zirconium chloride (ZrCl) (F-43m, no. 216) by PET-OMAD-S (machine-learned potential) (remark: doubtful: it includes the strain energy of another functional's geometry) -> energy relative to the R-3m structure 959.7 meV/atom
Ni-Fe compound Ni3Fe (Pmmn, no. 59) by PET-OMat-S (machine-learned potential) -> energy relative to the R-3m structure -54.88 meV/atom
magnesium sulfide (MgS2) (R-3m, no. 166), starting from the C2/m structure by DFT-PBE -> energy relative to the R-3m structure 0.00 meV/atom
magnesium zinc oxide (Mg3ZnO4) (P4/mmm, no. 123) by rigid-ion Morse (force field) -> energy relative to the R-3m structure 1.00 meV/atom